{"compound": "the reaction cyclo[CH2CH2CH2CH2CH2]* → cyclo[CH2CH2CH2CH2CH]* + H* on Al/Rh-terminated RhAl(110)", "method": "RPBE//rev-vdW-DF2", "remark": "the reactant is unbound in this method, so this means little", "E_a from the adsorbed reactant [eV]": 1.04}